DFT results

tetragonal ZnPt2Li (space group I4/mmm) by r2SCAN => ΔE_f -0.6 eV/atom